DFT results

Task: estimate the r²SCAN result for SrNb4O6 [P4/mmm].
Answer: reflectivity for light of wavelength 450 nm 32 %, reflectivity for light of wavelength 550 nm 41 %, reflectivity for light of wavelength 633 nm 43 % and reflectivity for light of wavelength 650 nm 42 %

Q: What does r²SCAN give for Sr2RhSn2 [C2/m]?
A: The volume is 28.7 Å³/atom.

Q: What does r2SCAN+rVV10 shifted to the HSE06 gap give for the rubidium strontium zirconium selenide Rb$_{2}$SrZrSe$_{4}$ [P2/m]?
A: The computed absorption onset relative to the band gap is 0.25 eV, the energy at which direct absorption first reaches 10 per micrometre is 2.87 eV, the coefficient of direct absorption for 589 nm light is 2.0 per μm and the ideal solar cell efficiency for a 0.5 μm thick absorber with direct absorption only is 21.7 %.

Q: What does r²SCAN give for the yttrium scandium oxide YSc$_{3}$O [P2$_{1}$/c]?
A: The computed band gap E$_{g}$ is 0.00 eV.

Task: estimate the r²SCAN result for Y$_{2}$RuIrZn intermetallic [Imm2].
Answer: reflectivity for light of wavelength 450 nm 47 %, reflectivity for light of wavelength 550 nm 47 %, reflectivity for light of wavelength 633 nm 51 % and reflectivity for light of wavelength 650 nm 52 %

Q: What does r²SCAN give for the copper indium oxide Cu$_{6}$InO$_{8}$ [Fm-3m]?
A: The d ln μ/d ln V of the magnetic moment μ is 0.51 and the bulk modulus (K) is 151 GPa.

Q: What does r2SCAN shifted to the HSE06 gap give for the dysprosium zinc sulfide Dy$_{2}$ZnS$_{4}$ [Pnma] (remark: 4f levels left out)?
A: The energy at which direct absorption first reaches 1 per micrometre is 3.76 eV, the computed absorption onset relative to the band gap is 0.44 eV, the energy at which direct absorption first reaches 10 per micrometre is 4.16 eV, the coefficient of direct absorption for 589 nm light is 0.00 per μm and the ideal solar cell efficiency for a 0.5 μm thick absorber with direct absorption only is 0.7 %.

Task: estimate the HSE06 result for the lithium cobalt bromide Li$_{2}$CoBr$_{4}$ [P2/m].
Answer: maximum magnitude of the atomic-sphere moment μ(Co) 2.69 μ_B